Simulation summary

Mg2H2GeO5 (Imm2) (shear strain of +3% between the [010] and [001] directions) was studied in PBE0@PBE, where its calculated smallest valence-to-conduction band gap at the same k-point equals 6.531 eV.

Se (P21/c) (-0.5% isotropic strain within the (001) plane) was studied in HSE06@PBE, where its calculated smallest valence-to-conduction band gap at the same k-point equals 1.955 eV. In experiments on unstrained Se (β, P21/c), the band gap is 1.74 eV.